DFT results

bond scission in SiF2N(CH3)2* yielding SiFN(CH3)2* + F* on hexagonal MoSi2(10-11) terminated by Si atoms | rev-vdW-DF2 (remark: not checked against measurements) | reaction energy E_rxn, non-interacting separate adsorbates: 0.07 eV